First-principles data

Calculations on a Na interstitial in ferroelectric LiTaO3 (optimal growth conditions for doping, Na at -1.03 eV on a chemical-potential scale where the pure element is 0) with r2SCAN with HSE06 band edges (remark: a lower state may be missing; the guest may have taken a host atom's site; not checked against measurements) yield a defect formation energy at the valence band maximum (q = +1) of -3.11 eV and a defect formation enthalpy with the Fermi energy at midgap of -0.39 eV. With LAK, we obtain for tetragonal La-Au-Bi compound LaAuBi2 (P4/nmm) (r2SCAN-optimized geometry) (remark: without dispersion, so weakly bound layers or chains may lie too far apart) an average carrier speed at the Fermi level of 8.88 ×10⁵ m/s. With LDA on rescaled PBEsol geometries, we obtain for the (113) face of cubic TiN (titanium nitride) (Fm-3m) (off-axis (111) (N termination), non-reconstructed, step termination of second-lowest PBEsol energy at midpoint μ, min. coordination 3 at Ti, nitrogen deficiency of 1.3 atoms/period after accounting for bulk and terraces) (remark: not checked against measurements) an electron work function of 3.58 eV. Experimentally, TiN (Fm-3m) has a work function of 4.7 eV. Calculations on C on N's site next to interstitial H in Si2N2O (Cmc21) (charge 0, C1 symmetry, local vibrational mode: the only one, mainly a stretch of C-H) with RPBE at r2SCAN's lattice yield a harmonic wavenumber ν̃ of 2967 1/cm. With HSE06 at r2SCAN's lattice, we obtain for the complex formed by substitutional C on the Si site and substitutional S on the O site in quartz (SiO2) (P3221) (defect charge +1, C1 point symmetry) an average C–O bond length over 3 bonds to the defect C of 1.277 Å. Calculations on P on As's site in zinc-blende GaAs (F-43m) (neutral, 1e20 defects/cm³, 300 K, relaxation-time approximation) with HSE06 (partly with r2SCAN force constants) + T-matrix and Boltzmann transport (remark: the same calculation in r2SCAN missed its lab check) yield a 50% accumulation frequency of the lattice thermal conductivity of 1.7 THz and a phonon MFP at 50% thermal conductivity accumulation of 240 nm. Calculations on C14 HfAl2 (r2SCAN-optimized geometry) with HSE06 + Boltzmann transport with a constant mean free path (remark: the same calculation in r2SCAN missed its lab check; a component's sign depends on the scattering that is assumed) yield an initial slope dρ_H/dB of the ordinary Hall resistivity for B ∥ a at 295 K (negative if electron-like) of 16.6 ×10⁻¹⁰ m³/C, a weak-field ordinary Hall constant at 295 K for a c-axis field (positive if hole-like) of 0.139 ×10⁻¹⁰ m³/C and a directional mean of the ordinary Hall coefficient for ωcτ ≪ 1 at 295 K (RH < 0 for electrons) of 11.1 ×10⁻¹⁰ m³/C. With HSE06 on r2SCAN+rVV10 geometries, we obtain for rock salt Al0.75Sc0.25N with Be on 12.5% of the cation sites and compensating vacancies on 4.17% of the N sites (stress-free, one quasi-random Al30Sc12Be6N46 cell) (remark: this method missed its lab check) a calculated VBM–CBM gap (counting any defect levels) of 2.83 eV. With ωB97M-V//PBE0-D3(BJ), we obtain for the gas-phase reaction GeCl4(NH3) → GeCl4 + NH3 (remark: not checked against measurements) a bond dissociation energy at 298 K (as an enthalpy) of 15.3 kJ mol⁻¹, a G(products) − G(reactants) at 298 K and 1 bar of -26 kJ mol⁻¹, a G(products) − G(reactants) at 500 K and 1 bar of -54 kJ mol⁻¹ and a G(products) − G(reactants) at 700 K and 1 bar of -81 kJ mol⁻¹. With a collision-limit estimate on ωB97M(2)//PBE0-D3(BJ), we obtain for the gas-phase reaction [ZnMe(OiPr)]2 → 2 ZnMe(OiPr) (remark: not checked against measurements) an upper-limit estimate of log10(k∞ / s⁻¹) at T = 200 °C of 2.0, an upper-limit estimate of log10(k∞ / s⁻¹) at T = 300 °C of 5.0 and an upper-limit estimate of log10(k∞ / s⁻¹) at T = 400 °C of 7.2. Calculations on the reaction Ru(tmm)(CO)2* → Ru(tmm)(CO)* + CO* on Ru(10-11) (tmm: trimethylenemethane) with RPBE//rev-vdW-DF2 (remark: this method puts whole depositions too far uphill) yield a ΔEr (each adsorbed species calculated separately) of -0.53 eV. Calculations on O vacancy in amorphous In–Ga–Zn–O with a cation ratio In:Ga:Zn of 4:2:3 with HSE06 (relaxed in HSE06) + transition-state theory with r2SCAN prefactors (remark: a learned potential made the glass; not checked against measurements) yield a σ(Ea) of the defect diffusivity across samples, q = +2, T = 100–400 °C of 0.22 eV. With r2SCAN ΔSCF on r2SCAN+rVV10 geometries, we obtain for a surface N atom (bonded to 2 H and Si, and to Ga of the adsorbate; donating 2 H bonds to N; 0.1 Å below the adsorbate-free surface's top heavy atom) beside intact adsorbed GaCl3 on β-Si3N4(0001) with 6.0 NH2 and 6.0 NH per nm² (coverage 0.67 per nm²) (remark: its lab check passed, but had no case like this) a binding energy Eb of the nitrogen 1s level with respect to the vacuum level of the surface without adsorbates (calibrated to one measured line) of 403.05 eV, a ΔEB(N 1s) relative to the substrate line of 2.63 eV, an initial-state part of BE(N 1s) − BE(substrate N 1s) of 2.13 eV and a ΔBE_final(N 1s) vs. substrate peak of 0.50 eV. Calculations on Mo substituting for Al at the Σ3 (111)[1-10] symmetric tilt grain boundary in NiAl with the CsCl structure (solute concentration at the boundary of 1 atom/0.57 nm²) with DFT-PBEsol (remark: not checked against measurements) yield a Rice-Wang embrittlement energy per solute atom, signed negative for embrittlers and positive for cohesion enhancers, solute not redistributed after cleavage of 1.46 eV. Calculations on an In atom (neighbours O at 2.14, 2.16, 2.18, 2.20 and 2.25 Å; nearest metal Ga at 2.96 Å; 2.13 Å from the defect) with the most spin in its sphere at an O vacancy (charge +1; the missing O was bonded to 1 In and 2 Ga; nearest metals Ga at 2.1 Å, In at 2.1 Å, Ga at 2.6 Å, Ga at 2.9 Å and Ga at 3.4 Å) in indium gallium oxide (amorphous, 1 In per 5 Ga) with LAK on r2SCAN geometries (remark: not checked against measurements; a learned potential made the glass; it may ionize in a larger cell; the isotropic part lacks core polarization; this form is never the stable one in HSE06) yield a ¹¹⁵In isotropic hyperfine coupling constant of 2714 MHz, an A_min(¹¹⁵In) (hyperfine principal value of smallest magnitude) of 2667 MHz, a ¹¹⁵In hyperfine coupling tensor principal component (intermediate in magnitude) of 2671 MHz and a ¹¹⁵In hyperfine coupling tensor principal component (largest in magnitude) of 2805 MHz. Calculations on the gas-phase reaction MoOCl4 + C6H5OH → MoO(OC6H5)Cl3 + HCl (second reactant: a molecular model of a phenolic hydroxyl; surface modeled: an oxidised carbon mask, or a resist) with ωB97M-V//ωB97X-D3(BJ) yield an Eckart tunneling coefficient of the highest-lying transition state at 100 °C of 1.6, an Eckart tunneling coefficient of the highest-lying transition state at 200 °C of 1.3, an Eckart tunneling coefficient of the highest-lying transition state at 300 °C of 1.2 and an Eckart tunneling coefficient of the highest-lying transition state at 400 °C of 1.2.